formula	theory	remark	adsorption energy from the free atom, once it has entered or rearranged the surface [eV]
single copper adatom on Al(111) whose surface layer is a quarter Mn	GGA-PBEsol	the same calculation in r2SCAN+rVV10 missed its lab check on metal adatoms; the added element's arrangement is assumed; one such structure, met by chance	-4.040